{"formula": "PtRhSi", "sg": "F-43m", "case": "Al-on-Pt substitution, 1-in-8 replacement", "xc": "DFT-PBEsol", "D(E) averaged from about 0.4 eV below to about 0.4 eV above EF [states/eV per atom]": 0.254}
{"formula": "C4GaV8", "sg": "P-1", "case": "neutral vanadium vacancy (site 1 of 4), calculated in a cell of 26 atoms", "xc": "DFT-PBEsol", "D(E) averaged from about 0.4 eV below to about 0.4 eV above EF [states/eV per atom]": 0.735}
{"formula": "AlGa2V2", "sg": "P1", "xc": "r2SCAN+rVV10", "D(E) averaged from about 0.4 eV below to about 0.4 eV above EF [states/eV per atom]": 0.424}
{"formula": "AuRu2Y5", "sg": "Fmmm", "case": "Ni-on-Au substitution, 1-in-4 replacement", "xc": "DFT (r2SCAN)", "D(E) averaged from about 0.4 eV below to about 0.4 eV above EF [states/eV per atom]": 0.764}
{"formula": "In3Sc2", "sg": "P4/m", "xc": "hybrid DFT (HSE06)", "D(E) averaged from about 0.4 eV below to about 0.4 eV above EF [states/eV per atom]": 0.533}
{"formula": "Ag3GeMg4", "sg": "R-3m", "case": "neutral Ag vacancy (14-fold site), calculated in a cell of 32 atoms", "xc": "HISS", "D(E) averaged from about 0.4 eV below to about 0.4 eV above EF [states/eV per atom]": 0.234}
{"formula": "TaCrN", "sg": "P31m", "case": "O substituting for N (site 2 of 2), 1 in 9", "xc": "hybrid DFT (HSE06)", "D(E) averaged from about 0.4 eV below to about 0.4 eV above EF [states/eV per atom]": 0.373}
{"formula": "Au4Ca3Y", "sg": "Im-3m", "xc": "AM05", "D(E) averaged from about 0.4 eV below to about 0.4 eV above EF [states/eV per atom]": 0.640}
{"formula": "Al5Rh2", "sg": "P63/mmc", "case": "Mg-on-Rh substitution (12-fold site), 1-in-8 replacement", "xc": "hybrid DFT (HSE06)", "D(E) averaged from about 0.4 eV below to about 0.4 eV above EF [states/eV per atom]": 0.207}
{"formula": "Fe13Si3", "sg": "Pm-3m", "case": "neutral Fe vacancy (site 4 of 4), calculated in a cell of 32 atoms", "xc": "hybrid DFT (HSE06)", "D(E) averaged from about 0.4 eV below to about 0.4 eV above EF [states/eV per atom]": 0.350, "spin polarisation of the electronic states near the Fermi level [%]": -30.24, "total spin magnetic moment of the cell [μB]": 65.59, "largest on-site spin moment [μB]": 3.099}
{"formula": "ScYZn6", "sg": "P4/mmm", "case": "neutral antisite Y on the Sc sublattice, calculated in a cell of 32 atoms", "xc": "hybrid DFT (HSE06)", "D(E) averaged from about 0.4 eV below to about 0.4 eV above EF [states/eV per atom]": 0.249}
{"formula": "Ge3Ti5", "sg": "P63/mcm", "case": "Ta-on-Ge substitution, 1-in-12 replacement", "xc": "r2SCAN+rVV10", "D(E) averaged from about 0.4 eV below to about 0.4 eV above EF [states/eV per atom]": 0.745}
{"formula": "Ba3Hf2O9Sc", "sg": "P-3m1", "case": "neutral N interstitial, calculated in a cell of 30 atoms", "xc": "hybrid DFT (HSE06)", "remark": "doubtful: the average over energy may be far from the value at the Fermi level itself, and can even change the other way", "D(E) averaged from about 0.4 eV below to about 0.4 eV above EF [states/eV per atom]": 0.090}
{"formula": "In4Sb3Se", "sg": "I-42m", "xc": "r2SCAN+D3(BJ)", "D(E) averaged from about 0.4 eV below to about 0.4 eV above EF [states/eV per atom]": 0.290}
{"formula": "SrIr2In2", "sg": "I4/mmm", "case": "Cd substituting for In, 1 in 10", "xc": "hybrid DFT (HSE06)", "D(E) averaged from about 0.4 eV below to about 0.4 eV above EF [states/eV per atom]": 0.383}
{"formula": "Ru7CuAl6", "sg": "P4/mmm", "case": "Cd substituting for Al (site 1 of 3), 8.33% Cd", "xc": "DFT (LDA)", "D(E) averaged from about 0.4 eV below to about 0.4 eV above EF [states/eV per atom]": 0.932}
{"formula": "Cr3Si-type Mo3Si", "xc": "MS-B86bl", "D(E) averaged from about 0.4 eV below to about 0.4 eV above EF [states/eV per atom]": 0.479}
{"formula": "SrMgAlSn2", "sg": "I-4m2", "case": "Ga substituting for Sn, 1 in 10", "xc": "rev-vdW-DF2", "D(E) averaged from about 0.4 eV below to about 0.4 eV above EF [states/eV per atom]": 0.393}
{"formula": "CoGa4La2Ru3", "sg": "C222", "case": "Cu-on-Ru substitution (site 2 of 3), 1-in-9 replacement", "xc": "HSE12s", "remark": "doubtful: the average over energy may be far from the value at the Fermi level itself, and can even change the other way", "D(E) averaged from about 0.4 eV below to about 0.4 eV above EF [states/eV per atom]": 0.350}
{"formula": "BaPtSnGe2", "sg": "I4mm", "xc": "DFT-PBEsol", "D(E) averaged from about 0.4 eV below to about 0.4 eV above EF [states/eV per atom]": 0.355}
{"formula": "NiCu3O6", "sg": "Cmmm", "xc": "hybrid DFT (HSE06)", "D(E) averaged from about 0.4 eV below to about 0.4 eV above EF [states/eV per atom]": 0.013, "largest on-site spin moment [μB]": 1.091}
{"formula": "D022 Al3V", "case": "Ga-on-vanadium substitution, 1-in-9 replacement", "xc": "HSEsol", "D(E) averaged from about 0.4 eV below to about 0.4 eV above EF [states/eV per atom]": 0.230}
{"formula": "L21 Co2MnSn", "experiment": "ordered moment = 3.6 μB (L2_1, for Mn)", "xc": "PBEsol+SOC", "D(E) averaged from about 0.4 eV below to about 0.4 eV above EF [states/eV per atom]": 0.443, "largest on-site spin moment [μB]": 3.129, "maximum absolute local orbital moment [μB]": 0.034}
{"formula": "ScTiSnN", "sg": "P-3m1", "case": "O substituting for N (next to 6 Ti), 1 in 8", "xc": "hybrid DFT (HSE06)", "D(E) averaged from about 0.4 eV below to about 0.4 eV above EF [states/eV per atom]": 0.376}